Simulation summary

SrAu₄CuGa₂ [R-3m, #166], Cd incorporated on the Cu sublattice (CdCu), 1 of 4 replaced / DFT-r2SCAN / mean density of states in a window of roughly ±0.4 eV centred on EF 0.327 states/eV per atom
Zr₅Te₄ [I4/m, #87], Pd incorporated on the Zr sublattice (PdZr) (12-fold site), 1 of 15 replaced / r2SCAN+rVV10 / mean density of states in a window of roughly ±0.4 eV centred on EF 0.590 states/eV per atom
HfNb₄C₃ [P6₃/mmc, #194], Zr incorporated on the Hf sublattice (ZrHf), 16.7% Zr doping / DFT-r2SCAN / mean density of states in a window of roughly ±0.4 eV centred on EF 0.532 states/eV per atom
NiAs-type TiSe [P6₃/mmc, #194], Ge incorporated on the Ti sublattice (GeTi), 1 of 18 replaced / DFT-PBEsol / mean density of states in a window of roughly ±0.4 eV centred on EF 0.656 states/eV per atom
W3Se2 [I4/mmm] / rVV10 / mean density of states in a window of roughly ±0.4 eV centred on EF 0.806 states/eV per atom
ZrTiZnGa [F222, #22] / vdW-DF3-opt2 / mean density of states in a window of roughly ±0.4 eV centred on EF 0.762 states/eV per atom
TaMoN [P4/nmm] / GAM / mean density of states in a window of roughly ±0.4 eV centred on EF 0.279 states/eV per atom
Ta2W3C5 [P-6m2] / r2SCAN+rVV10 / mean density of states in a window of roughly ±0.4 eV centred on EF 0.398 states/eV per atom
La6IrCoPt2 [R3] / AM05 / mean density of states in a window of roughly ±0.4 eV centred on EF 0.776 states/eV per atom
MgSc₄RuGa₂ [R-3m, #166], neutral Ga on the Ru site (GaRu), 32-atom simulation cell / DFT-r2SCAN / mean density of states in a window of roughly ±0.4 eV centred on EF 0.402 states/eV per atom
Heusler ScCu₂Al / DFT (LDA) / mean density of states in a window of roughly ±0.4 eV centred on EF 0.405 states/eV per atom
IrCu₇ [Fm-3m, #225], neutral Cu on the Ir site (CuIr), 32-atom simulation cell / DFT-HSE06 / mean density of states in a window of roughly ±0.4 eV centred on EF 0.262 states/eV per atom
A15 Mo3Ge [Pm-3n], W substituting for Mo, 16.7% W / r2SCAN-L / mean density of states in a window of roughly ±0.4 eV centred on EF 0.502 states/eV per atom
D019 Fe₃Ga, Pt incorporated on the Ga sublattice (PtGa), 1 of 6 replaced / DFT-HSE06 / mean density of states in a window of roughly ±0.4 eV centred on EF 0.407 states/eV per atom / spin polarization P close to the Fermi level -47.53 % / total spin magnetic moment of the cell 49.56 μ_B / maximum site-projected spin moment 2.962 μ_B
Zr₃RhCu₂Al₃ [P-62m, #189] / vdW-DF3-opt1 (remark: doubtful: the average over energy may be far from the value at the Fermi level itself, and can even change the other way) / mean density of states in a window of roughly ±0.4 eV centred on EF 0.766 states/eV per atom
Pt7Ag5 [P2/m] / BLYP / mean density of states in a window of roughly ±0.4 eV centred on EF 0.841 states/eV per atom
MoRu₂Ni [P4/mmm, #123], Al incorporated on the Ni sublattice (AlNi), 1 of 8 replaced / DFT-r2SCAN / mean density of states in a window of roughly ±0.4 eV centred on EF 0.810 states/eV per atom
Ni5Ge [Cmme] / BEEF-vdW / mean density of states in a window of roughly ±0.4 eV centred on EF 1.324 states/eV per atom / spin polarization P close to the Fermi level -18.75 % / maximum site-projected spin moment 0.257 μ_B
AlIn₂Sb₃ [Imm2, #44] / DFT-PBEsol / mean density of states in a window of roughly ±0.4 eV centred on EF 0.348 states/eV per atom / mixing energy relative to InSb and AlSb in the Cmcm structure 21.39 meV per atom
YNiP [P6₃/mmc, #194], neutral Y on the Ni site (YNi), 36-atom simulation cell / DFT-PBEsol (remark: doubtful: the average over energy may be far from the value at the Fermi level itself, and can even change the other way) / mean density of states in a window of roughly ±0.4 eV centred on EF 0.493 states/eV per atom
V₂W₃C₂N₃ [P3m1, #156], B incorporated on the N sublattice (B_N) (next to 6 W), 1 of 12 replaced / BEEF-vdW / mean density of states in a window of roughly ±0.4 eV centred on EF 0.220 states/eV per atom
Y3Zr3TaN8 [R-3m], Hf substituting for Zr, 1 in 12 / DFT-PBEsol / mean density of states in a window of roughly ±0.4 eV centred on EF 0.178 states/eV per atom
W₃VS₇Te [P1, #1] / BEEF-vdW (remark: doubtful) / mean density of states in a window of roughly ±0.4 eV centred on EF 0.410 states/eV per atom
Au₁₄AgAl [P4/mmm, #123], neutral Ag on the Au site (AgAu) (site 4 of 5), 32-atom simulation cell / DFT-r2SCAN / mean density of states in a window of roughly ±0.4 eV centred on EF 0.285 states/eV per atom
PdNi₂S₄ [I4₁/amd, #141], Zn incorporated on the Ni sublattice (ZnNi), 1 of 8 replaced / WC / mean density of states in a window of roughly ±0.4 eV centred on EF 0.545 states/eV per atom
HfAg₅ [P4/mmm, #123] / HISS / mean density of states in a window of roughly ±0.4 eV centred on EF 0.420 states/eV per atom
B2 PdCu [Pm-3m] / r2SCAN+SOC / mean density of states in a window of roughly ±0.4 eV centred on EF 1.036 states/eV per atom
MgLa₂InN [P4/mmm, #123], Cd incorporated on the Mg sublattice (CdMg), 1 of 6 replaced / DFT-HSE06 / mean density of states in a window of roughly ±0.4 eV centred on EF 0.264 states/eV per atom
CaPtPdGa₂ [I-4m2, #119] / r2SCAN+SOC / mean density of states in a window of roughly ±0.4 eV centred on EF 0.448 states/eV per atom
ordered Nb₃In₀.₅Ga₀.₅ [Pm-3, #200] / DFT-PBEsol / mean density of states in a window of roughly ±0.4 eV centred on EF 1.277 states/eV per atom / mixing energy relative to Nb₃In and Nb₃Ga in the Pm-3n structure 8.234 meV per atom
Zr5Pb3Sb [P63/mcm], neutral Pb-on-Zr antisite (8-fold site), 36-atom cell / DFT-r2SCAN / mean density of states in a window of roughly ±0.4 eV centred on EF 0.533 states/eV per atom
Li₂ScMnS₄ [P2/m, #10], neutral S vacancy defect (VS) (next to 3 Li, 2 Mn and 1 Sc), 32-atom simulation cell / r2SCAN+rVV10 / mean density of states in a window of roughly ±0.4 eV centred on EF 0.119 states/eV per atom / spin polarization P close to the Fermi level 99.96 % / total spin magnetic moment of the cell 18 μ_B / maximum site-projected spin moment 4.397 μ_B